Simulation summary

When Ag2AlBSe4 (space group I-4, tetragonal) (temperature: 300, mass of: B, mass: 114.8) is calculated with Boltzmann equation in r2SCAN+rVV10, with B's mass set to 114.8, the off-diagonal share of the phonon thermal conductivity at room temperature from r2SCAN Boltzmann transport with one atomic species assigned a different mass is 22.00 %, the four-phonon scattering fraction for heat-carrying modes at room temperature from the Boltzmann transport equation with r2SCAN and an altered atomic mass for one element is 22.0 %, the mean free path Λ50 at which the normalized cumulative κ_lat reaches 0.5 (r²SCAN BTE, one element's mass modified, T = 300 K) is 3.8 nm, the lattice thermal conductivity along the a axis at room temperature from the Boltzmann transport equation in r2SCAN with the atomic mass of one element changed is 0.76 W m⁻¹ K⁻¹, the κL along b at room temperature (r2SCAN, phonon BTE, modified mass for one element) is 0.76 W m⁻¹ K⁻¹ and the κL along c at room temperature (r2SCAN BTE, mass of one atomic species changed) is 0.53 W m⁻¹ K⁻¹.
When BaFe2OS2 (space group Pmmn, orthorhombic) is calculated with r²SCAN, the Λ50 at room temperature (phonon BTE, r2SCAN) is 47.1 nm and the r2SCAN BTE 4ph share of heat-carrying phonon scattering at room temperature is 6.8 %.
We ran AMSET without the carriers' screening of phonons (r2SCAN's bands fitted to HSE06's, with spin-orbit coupling) on Ca2BiScO6 (space group P21/c, monoclinic) and found that its relative contribution of polar optical phonons to electron scattering in the pure crystal at 900 K is 98 %, its n-type power factor anisotropy at 900 K (AMSET, best-axis peak over worst-axis value at the same doping) is 1.2, its peak n-type thermoelectric power factor S²σ at 900 K along the most favorable axis, from AMSET is 3.9 μW/(cm K²), its σ (AMSET, ne = 10¹⁹ cm⁻³, T = 900 K) is 4 S/cm and its electron mobility at n = 10¹⁹ cm⁻³ and 900 K (AMSET) is 3 cm2/V·s.
When YGaN2 (space group Pna21, orthorhombic) is calculated with HSE, the heat of formation is -1.01 eV atom⁻¹.